DFT results

pyrite IrO2 by r2SCAN → density of states within about 0.4 eV of the Fermi level 0.621 states/eV per atom, shear modulus (Hill average) 153.2 GPa, Young's modulus (Hill average) 397.3 GPa, elastic constant C11 498.2 GPa, elastic constant C12 239.0 GPa, elastic constant C44 171.4 GPa
Sc4Ir [P-1] by BLYP → density of states within about 0.4 eV of the Fermi level 1.161 states/eV per atom
ScTeSe [P1] by HSE06 → density of states within about 0.4 eV of the Fermi level 0.267 states/eV per atom
Cd3Y6Al2In [Immm] by HSE06 → density of states within about 0.4 eV of the Fermi level 0.492 states/eV per atom
Y2Zr2PbSb [Imma] by GAM → density of states within about 0.4 eV of the Fermi level 0.894 states/eV per atom
Nb2CoRh5 [I4/mmm] by PBEsol → density of states within about 0.4 eV of the Fermi level 0.715 states/eV per atom, shear modulus (Hill average) 162.4 GPa, Young's modulus (Hill average) 407.9 GPa, highest zone-centre vibration of the computed cell 267.2 cm⁻¹, energy of mixing from NbRh3 and NbCo3 in the Pm-3m structure 20.33 meV/atom, Poisson's ratio (Hill average) 0.256
CaGa2 [P63/mmc] by HSE06 → density of states within about 0.4 eV of the Fermi level 0.096 states/eV per atom
Pt3Se4S4 [R3] by LDA → density of states within about 0.4 eV of the Fermi level 0.524 states/eV per atom